Relaxed structures from a DFT study of the C vacancy at the 30° Shockley partial in C (Fd-3m)

They can include metastable forms and reference structures, such as a clean host or a free molecule. Learned potentials proposed many of the starting structures, and made any amorphous part.

The defect in the dipole's cell (C575, charge -2), relaxed in r2SCAN:
575
Lattice="13.4648 -12.3769 0.6472 12.7765 12.3769 -0.4994 0 0 10.0687" pbc="T T T"
C 7.854 5.918 -0.178
C 10.813 3.852 -0.057
C 16.626 4.378 -0.072
C 12.255 5.91 -0.054
C 16.612 5.91 -0.084
C 9.325 6.433 -0.112
C 18.057 6.428 -0.125
C 9.333 7.987 -0.095
C 9.403 1.782 -0.023
C 13.781 1.799 0.013
C 10.85 2.31 -0.017
C 15.219 2.318 -0.008
C 15.185 3.857 -0.042
C 12.268 4.368 -0.044
C 13.71 6.422 -0.049
C 13.715 7.962 -0.035
C 10.808 8.494 -0.044
C 15.166 8.47 -0.043
C 10.838 10.039 0.006
C 15.188 10.01 -0.007
C 12.317 10.552 0.03
C 8.116 -0.293 0.134
C 12.402 -0.262 0.086
C 9.508 0.237 0.077
C 13.836 0.255 0.067
C 8.141 -1.854 0.207
C 18.376 -4.372 0.306
C 6.735 -3.943 0.314
C 6.733 -2.456 0.304
C 19.841 -2.291 0.347
C 5.279 -4.432 0.376
C 19.841 -3.847 0.373
C 3.847 -1.861 0.469
C 21.331 -1.802 0.53
C 3.881 -0.282 0.56
C 21.347 -0.317 0.577
C 2.5 0.25 0.624
C 2.625 1.814 0.743
C 25.867 -0.258 0.76
C 24.427 0.268 0.814
C 4.126 2.315 0.805
C 4.159 3.861 0.864
C 21.699 2.366 1.021
C 21.686 3.907 1.005
C 5.642 4.357 0.977
C 7.118 6.445 1.044
C 20.316 0.376 1.134
C 20.281 1.86 1.09
C 8.607 3.843 1.138
C 18.799 4.396 1.117
C 18.787 5.922 1.111
C 6.024 -0.437 1.202
C 7.182 1.744 1.155
C 8.638 2.295 1.187
C 17.393 2.331 1.208
C 13.005 3.853 1.225
C 17.361 3.869 1.175
C 10.07 4.366 1.178
C 14.452 4.368 1.216
C 10.059 5.915 1.166
C 14.438 5.907 1.205
C 11.523 6.428 1.198
C 15.886 6.42 1.186
C 11.53 7.974 1.214
C 15.887 7.953 1.195
C 12.994 8.483 1.232
C 14.585 -0.257 1.334
C 18.966 -0.222 1.327
C 11.661 0.251 1.334
C 16.02 0.263 1.308
C 11.596 1.794 1.267
C 15.961 1.806 1.252
C 13.04 2.312 1.259
C 13.024 10.027 1.274
C 14.484 10.538 1.278
C 11.737 -10.541 1.398
C 13.197 -10.028 1.391
C 13.238 -8.483 1.433
C 14.7 -7.975 1.447
C 13.236 -3.858 1.442
C 13.203 -2.318 1.408
C 10.289 -1.816 1.419
C 14.647 -1.8 1.4
C 10.229 -0.272 1.361
C 7.346 0.202 1.352
C 10.353 -7.959 1.474
C 10.355 -6.427 1.482
C 14.713 -6.43 1.466
C 11.802 -5.911 1.462
C 16.176 -5.92 1.497
C 11.79 -4.374 1.452
C 16.169 -4.371 1.486
C 8.886 -3.883 1.497
C 17.632 -3.851 1.525
C 8.861 -2.346 1.465
C 17.607 -2.301 1.478
C 19.071 -1.761 1.512
C 19.115 -6.454 1.619
C 7.458 -5.939 1.563
C 7.45 -4.419 1.558
C 6.007 -1.91 1.551
C 20.588 -4.365 1.684
C 4.556 -3.918 1.658
C 4.57 -2.394 1.672
C 22.064 -3.853 1.793
C 22.085 -2.285 1.839
C 4.735 0.212 1.794
C 23.579 -1.774 1.912
C 1.775 -0.27 1.863
C 0.354 0.26 1.897
C 23.719 -0.253 2.02
C 4.862 1.764 2.059
C 22.403 1.948 2.241
C 6.384 2.246 2.303
C 6.384 3.822 2.286
C 20.964 4.412 2.296
C 7.854 5.919 2.339
C 19.54 2.38 2.371
C 19.52 3.899 2.356
C 7.857 4.355 2.356
C 16.629 4.376 2.443
C 16.614 5.91 2.431
C 9.324 6.436 2.403
C 18.06 6.427 2.39
C 9.332 7.993 2.419
C 18.165 0.279 2.539
C 9.395 1.781 2.496
C 13.784 1.799 2.529
C 18.122 1.828 2.464
C 10.847 2.307 2.501
C 15.222 2.316 2.506
C 10.812 3.851 2.46
C 15.188 3.857 2.474
C 12.267 4.367 2.472
C 12.255 5.91 2.461
C 13.71 6.422 2.466
C 13.716 7.964 2.48
C 10.805 8.498 2.47
C 15.172 8.473 2.472
C 10.832 10.046 2.516
C 15.2 10.015 2.506
C 12.31 10.554 2.547
C 13.906 -10.55 2.632
C 12.409 -0.262 2.601
C 16.752 -0.246 2.583
C 9.469 0.239 2.607
C 13.843 0.256 2.581
C 11.028 -9.995 2.686
C 15.381 -10.036 2.656
C 11.084 -8.46 2.714
C 15.421 -8.493 2.707
C 12.524 -7.953 2.702
C 12.534 -6.42 2.716
C 13.984 -5.91 2.72
C 9.617 -4.389 2.744
C 13.974 -4.37 2.711
C 11.057 -3.865 2.711
C 15.427 -3.856 2.722
C 11.027 -2.326 2.679
C 15.393 -2.314 2.682
C 8.119 -1.836 2.728
C 12.463 -1.805 2.655
C 16.841 -1.79 2.688
C 8.025 -0.302 2.662
C 16.896 -7.99 2.755
C 8.184 -6.445 2.797
C 16.91 -6.438 2.774
C 9.628 -5.921 2.755
C 18.38 -5.926 2.84
C 18.38 -4.363 2.825
C 6.716 -3.901 2.834
C 6.7 -2.355 2.824
C 5.277 -4.423 2.893
C 19.852 -3.83 2.894
C 19.85 -2.261 2.876
C 3.882 -1.86 2.982
C 21.37 -1.738 3.126
C 3.986 -0.302 3.064
C 2.546 0.245 3.121
C 25.848 -0.257 3.283
C 24.403 0.271 3.295
C 2.636 1.81 3.253
C 4.132 2.308 3.316
C 4.162 3.859 3.378
C 21.405 -0.286 3.53
C 21.688 2.394 3.499
C 21.679 3.918 3.541
C 5.643 4.356 3.493
C 20.238 0.413 3.563
C 20.261 1.881 3.609
C 18.795 4.399 3.637
C 18.786 5.923 3.629
C 7.119 6.447 3.561
C 7.16 1.737 3.682
C 8.632 2.288 3.706
C 17.387 2.332 3.727
C 8.603 3.839 3.656
C 13.005 3.853 3.74
C 17.358 3.87 3.694
C 10.069 4.364 3.694
C 14.452 4.368 3.731
C 10.06 5.914 3.681
C 14.438 5.906 3.721
C 11.524 6.426 3.713
C 15.885 6.419 3.702
C 11.533 7.973 3.728
C 15.885 7.951 3.712
C 12.997 8.482 3.747
C 18.93 -0.206 3.807
C 11.664 0.251 3.843
C 16.013 0.263 3.831
C 11.598 1.794 3.782
C 15.957 1.807 3.771
C 13.041 2.312 3.774
C 13.028 10.026 3.785
C 14.489 10.538 3.789
C 11.735 -10.539 3.903
C 13.196 -10.027 3.907
C 13.237 -8.482 3.949
C 13.202 -2.318 3.926
C 10.29 -1.816 3.93
C 14.645 -1.8 3.918
C 10.236 -0.271 3.868
C 14.582 -0.257 3.856
C 7.27 0.2 3.936
C 10.352 -7.954 3.993
C 14.7 -7.973 3.966
C 10.355 -6.425 4.002
C 14.713 -6.429 3.984
C 11.802 -5.91 3.98
C 16.176 -5.918 4.014
C 11.79 -4.374 3.971
C 16.169 -4.37 4.004
C 8.887 -3.884 4.008
C 13.236 -3.858 3.96
C 17.632 -3.848 4.043
C 8.863 -2.346 3.977
C 17.603 -2.298 3.996
C 19.063 -1.746 4.025
C 19.117 -6.453 4.135
C 7.457 -5.939 4.071
C 7.45 -4.419 4.064
C 20.593 -4.362 4.202
C 4.552 -3.922 4.179
C 4.56 -2.402 4.207
C 5.981 -1.907 4.16
C 22.075 -3.863 4.315
C 22.105 -2.314 4.376
C 23.595 -1.809 4.436
C 1.788 -0.271 4.366
C 4.656 0.218 4.376
C 0.367 0.259 4.4
C 5.968 -0.434 4.524
C 23.687 -0.246 4.558
C 22.266 0.295 4.635
C 4.841 1.773 4.587
C 22.361 1.853 4.722
C 6.377 2.258 4.823
C 6.381 3.825 4.804
C 20.96 4.426 4.819
C 19.534 2.378 4.899
C 19.517 3.906 4.882
C 7.857 4.355 4.873
C 7.856 5.917 4.855
C 16.612 5.91 4.948
C 9.328 6.43 4.921
C 18.056 6.428 4.906
C 9.339 7.982 4.937
C 9.403 1.782 5.01
C 13.78 1.799 5.046
C 18.118 1.833 4.985
C 10.85 2.309 5.017
C 15.217 2.318 5.024
C 10.814 3.851 4.976
C 15.184 3.858 4.991
C 12.268 4.367 4.988
C 16.624 4.378 4.959
C 12.255 5.909 4.978
C 13.71 6.421 4.983
C 13.716 7.962 4.997
C 10.814 8.489 4.987
C 15.167 8.47 4.989
C 10.852 10.033 5.035
C 15.189 10.01 5.025
C 13.913 -10.55 5.143
C 12.401 -0.262 5.119
C 16.758 -0.244 5.107
C 9.509 0.237 5.111
C 13.835 0.256 5.1
C 18.185 0.289 5.061
C 12.326 10.547 5.062
C 11.036 -10.02 5.193
C 15.386 -10.038 5.17
C 11.065 -8.477 5.23
C 15.424 -8.494 5.221
C 12.518 -7.967 5.219
C 12.527 -6.426 5.234
C 13.982 -5.914 5.237
C 13.972 -4.372 5.228
C 11.055 -3.863 5.229
C 15.426 -3.857 5.24
C 11.024 -2.324 5.196
C 15.392 -2.314 5.201
C 8.141 -1.854 5.241
C 12.46 -1.805 5.173
C 16.84 -1.789 5.207
C 8.116 -0.293 5.168
C 16.898 -7.991 5.271
C 8.18 -6.431 5.319
C 16.911 -6.438 5.29
C 9.627 -5.916 5.273
C 9.615 -4.385 5.262
C 18.38 -4.361 5.341
C 6.735 -3.942 5.347
C 6.733 -2.456 5.337
C 18.382 -5.926 5.357
C 5.279 -4.431 5.408
C 19.854 -3.829 5.411
C 19.854 -2.25 5.393
C 3.848 -1.861 5.501
C 21.383 -1.769 5.638
C 3.882 -0.283 5.593
C 2.501 0.249 5.656
C 25.877 -0.262 5.792
C 24.46 0.266 5.824
C 2.626 1.814 5.776
C 4.127 2.315 5.838
C 21.532 -0.21 5.92
C 4.16 3.862 5.898
C 21.674 2.389 6.032
C 21.683 3.914 6.049
C 5.642 4.357 6.011
C 18.781 5.935 6.147
C 7.12 6.443 6.076
C 6.024 -0.437 6.236
C 7.182 1.744 6.189
C 20.234 1.912 6.157
C 8.639 2.294 6.221
C 17.378 2.34 6.244
C 8.607 3.841 6.172
C 17.352 3.878 6.211
C 10.071 4.364 6.211
C 14.451 4.369 6.249
C 18.787 4.419 6.153
C 10.062 5.91 6.199
C 14.438 5.907 6.239
C 11.526 6.424 6.231
C 15.885 6.421 6.22
C 11.535 7.969 6.248
C 15.887 7.953 6.228
C 16.004 0.265 6.347
C 11.596 1.794 6.301
C 15.951 1.81 6.288
C 13.039 2.312 6.293
C 13.005 3.854 6.259
C 12.999 8.48 6.266
C 13.032 10.023 6.308
C 14.49 10.536 6.312
C 11.75 -10.542 6.419
C 13.205 -10.028 6.421
C 13.201 -2.318 6.443
C 14.643 -1.801 6.435
C 10.229 -0.272 6.395
C 14.577 -0.256 6.372
C 18.895 -0.208 6.353
C 7.346 0.202 6.386
C 11.66 0.251 6.368
C 13.239 -8.485 6.465
C 10.352 -7.959 6.509
C 14.701 -7.975 6.482
C 10.354 -6.426 6.518
C 14.713 -6.431 6.5
C 11.801 -5.912 6.497
C 16.176 -5.92 6.531
C 11.789 -4.375 6.487
C 16.168 -4.372 6.521
C 8.886 -3.881 6.532
C 13.235 -3.859 6.477
C 8.861 -2.344 6.5
C 17.6 -2.301 6.513
C 10.288 -1.815 6.453
C 19.058 -1.752 6.545
C 20.224 0.434 6.493
C 7.456 -5.932 6.599
C 7.449 -4.414 6.594
C 17.631 -3.85 6.56
C 6.007 -1.909 6.584
C 19.117 -6.454 6.653
C 20.595 -4.367 6.717
C 4.555 -3.917 6.691
C 4.57 -2.394 6.705
C 22.079 -3.873 6.828
C 4.736 0.212 6.828
C 22.111 -2.327 6.884
C 23.614 -1.821 6.95
C 1.782 -0.272 6.896
C 0.365 0.257 6.931
C 23.747 -0.256 7.067
C 22.367 0.274 7.13
C 4.863 1.764 7.093
C 22.394 1.855 7.236
C 6.384 2.246 7.337
C 6.384 3.821 7.32
C 20.963 4.423 7.332
C 19.512 2.45 7.404
C 19.506 3.938 7.394
C 7.858 4.352 7.39
C 7.855 5.915 7.373
C 9.328 6.427 7.438
C 18.056 6.434 7.426
C 9.395 1.781 7.531
C 18.103 1.847 7.501
C 10.847 2.307 7.536
C 15.217 2.319 7.543
C 10.812 3.85 7.495
C 15.184 3.859 7.51
C 12.268 4.367 7.507
C 16.625 4.381 7.479
C 12.255 5.909 7.497
C 16.612 5.913 7.468
C 13.711 6.422 7.502
C 9.338 7.976 7.454
C 13.718 7.963 7.516
C 10.813 8.486 7.507
C 15.172 8.472 7.507
C 15.202 10.014 7.542
C 12.406 -0.261 7.637
C 16.733 -0.244 7.627
C 9.469 0.239 7.642
C 13.839 0.256 7.618
C 18.13 0.284 7.573
C 13.781 1.8 7.565
C 10.849 10.03 7.557
C 12.323 10.545 7.584
C 13.912 -10.551 7.665
C 11.051 -10.017 7.709
C 15.384 -10.037 7.69
C 11.071 -8.476 7.746
C 15.422 -8.494 7.741
C 12.521 -7.967 7.735
C 13.971 -4.373 7.745
C 11.057 -3.864 7.746
C 11.026 -2.325 7.713
C 15.39 -2.316 7.718
C 12.462 -1.805 7.69
C 16.836 -1.79 7.725
C 8.024 -0.301 7.696
C 16.897 -7.99 7.789
C 8.184 -6.436 7.833
C 12.528 -6.427 7.75
C 16.91 -6.438 7.808
C 9.629 -5.917 7.79
C 13.982 -5.915 7.754
C 9.618 -4.386 7.779
C 15.425 -3.858 7.757
C 8.118 -1.835 7.763
C 18.381 -5.927 7.874
C 5.275 -4.419 7.928
C 18.38 -4.364 7.857
C 6.715 -3.897 7.869
C 19.856 -3.837 7.924
C 6.7 -2.353 7.859
C 19.86 -2.267 7.903
C 3.883 -1.86 8.017
C 21.401 -1.786 8.127
C 3.987 -0.303 8.099
C 2.549 0.244 8.157
C 20.282 0.426 8.208
C 25.871 -0.263 8.321
C 21.606 -0.225 8.329
C 2.638 1.809 8.288
C 24.455 0.262 8.357
C 4.132 2.307 8.351
C 4.162 3.858 8.412
C 21.687 2.388 8.538
C 5.643 4.354 8.527
C 20.265 1.9 8.579
C 21.69 3.912 8.562
C 7.118 6.441 8.593
C 7.16 1.737 8.717
C 8.632 2.288 8.741
C 8.603 3.839 8.691
C 17.356 3.876 8.731
C 10.069 4.363 8.73
C 18.792 4.413 8.676
C 10.06 5.912 8.718
C 18.783 5.932 8.668
C 11.525 6.425 8.749
C 15.884 6.42 8.739
C 15.885 7.951 8.748
C 18.978 -0.21 8.801
C 11.597 1.795 8.817
C 15.955 1.809 8.809
C 13.04 2.313 8.811
C 17.384 2.337 8.765
C 13.005 3.854 8.776
C 14.451 4.369 8.768
C 14.437 5.907 8.757
C 11.533 7.97 8.767
C 12.998 8.48 8.784
C 13.03 10.024 8.826
C 14.491 10.537 8.826
C 11.748 -10.545 8.943
C 13.204 -10.029 8.942
C 10.235 -0.271 8.903
C 14.579 -0.257 8.895
C 11.663 0.251 8.878
C 16.009 0.264 8.87
C 13.238 -8.485 8.984
C 10.354 -7.959 9.025
C 14.7 -7.975 8.999
C 10.356 -6.427 9.035
C 14.712 -6.43 9.018
C 11.802 -5.912 9.014
C 16.176 -5.92 9.048
C 11.789 -4.375 9.005
C 16.169 -4.371 9.037
C 8.887 -3.882 9.043
C 13.235 -3.859 8.994
C 8.863 -2.345 9.011
C 13.202 -2.318 8.961
C 17.608 -2.297 9.025
C 10.29 -1.815 8.965
C 14.645 -1.801 8.954
C 7.27 0.201 8.971
C 7.457 -5.934 9.106
C 7.45 -4.416 9.099
C 17.633 -3.85 9.075
C 19.078 -1.754 9.05
C 19.116 -6.457 9.169
C 20.59 -4.374 9.234
C 4.551 -3.921 9.216
C 4.56 -2.401 9.244
C 5.981 -1.906 9.196
C 22.073 -3.877 9.34
C 22.095 -2.34 9.388
C 1.791 -0.272 9.403
C 4.656 0.218 9.412
C 0.372 0.258 9.44
C 23.596 -1.82 9.471
C 5.968 -0.434 9.56
C 23.701 -0.256 9.599
C 22.281 0.273 9.646
C 4.841 1.773 9.622
C 22.365 1.836 9.766
C 6.38 3.825 9.839
C 20.966 4.419 9.846
C 6.377 2.258 9.858
C 19.554 2.358 9.913
C 19.528 3.894 9.903
C 7.856 4.355 9.908
C 18.136 1.827 10.014
C 16.779 -0.246 10.132
C 18.227 0.29 10.081
C 13.912 -10.551 10.182
C 11.037 -10.028 10.233
C 15.385 -10.038 10.205
C 11.024 -2.324 10.231
C 15.396 -2.313 10.234
C 12.46 -1.805 10.208
C 16.85 -1.788 10.239
C 11.066 -8.482 10.264
C 15.423 -8.495 10.256
C 12.518 -7.969 10.253
C 16.897 -7.993 10.305
C 8.182 -6.435 10.347
C 12.527 -6.428 10.268
C 16.909 -6.441 10.325
C 9.628 -5.917 10.306
C 13.982 -5.915 10.271
C 9.615 -4.386 10.295
C 13.973 -4.372 10.262
C 11.056 -3.864 10.263
C 15.428 -3.857 10.273
C 18.378 -5.931 10.391
